Within r²SCAN, crystalline Mo3TiN4/a-Al2O3, with 2 interfacial O atoms per nm² (remark: a learned potential made the glass; this method failed its lab check) is found to have an effective work function of 4.279 eV. Within r²SCAN, SbW/a-HfO2 (remark: a learned potential made the glass; this method failed a lab check: effective work function on HfO₂) is found to have an effective work function of 4.467 eV. Within r²SCAN, crystalline AgMo/a-HfSiO4, with 4.5 interfacial O atoms per nm² (remark: a learned potential made the glass; this method failed its lab check) is found to have an effective work function of 4.902 eV. Within r²SCAN, BaNb/a-Al2O3 (remark: a learned potential made the glass; this method failed a lab check: effective work function on HfO₂) is found to have an effective work function of 3.203 eV. crystalline AgCd on amorphous HfSiO4 was studied in r²SCAN (remark: a learned potential made the glass; this method failed its lab check), where its effective work function equals 4.290 eV. Within r²SCAN, crystalline Y/a-ZrO2, with 7 interfacial O atoms per nm² (remark: a learned potential made the glass; this method failed its lab check) is found to have an effective work function of 3.294 eV. La/a-SiO2 was studied in r²SCAN (remark: a learned potential made the glass), where its effective work function equals 3.219 eV and its work function of the parted electrode equals 2.746 eV. Within r²SCAN, crystalline AuNb/a-ZrO2 (remark: a learned potential made the glass; this method failed its lab check) is found to have an effective work function of 3.774 eV. crystalline Mo3AlN4/a-ZrO2 was studied in r²SCAN (remark: a learned potential made the glass; this method failed its lab check), where its effective work function equals 3.631 eV. crystalline Ti3YC4/a-ZrO2 was studied in r²SCAN (remark: a learned potential made the glass; this method failed its lab check), where its effective work function equals 3.413 eV. Pt3Al on amorphous SiO2 was studied in r²SCAN (remark: a learned potential made the glass), where its effective work function equals 4.844 eV, its work function of the parted electrode equals 5.129 eV and its unrelaxed work of separation equals 0.465 J/m². largely disordered Be3Mg on amorphous Al2O3 with 7 O/nm² between them was studied in r²SCAN (remark: a learned potential made the glass; this method failed its lab check), where its effective work function equals 3.091 eV. IrSi3/a-Al2O3 was studied in r²SCAN (remark: a learned potential made the glass; this method failed a lab check: effective work function on HfO₂), where its effective work function equals 4.128 eV. Within r²SCAN, crystalline MoWN2/a-HfO2, with 4.5 interfacial O atoms per nm² (remark: a learned potential made the glass; this method failed its lab check) is found to have an effective work function of 4.940 eV. Within r²SCAN, crystalline WAlN2 on amorphous ZrO2 with 2 O/nm² between them (remark: a learned potential made the glass; this method failed its lab check) is found to have an effective work function of 3.698 eV. Within r²SCAN, Pd3Ni/a-HfSiO4 (remark: a learned potential made the glass; this method failed a lab check: effective work function on HfO₂) is found to have an effective work function of 5.160 eV.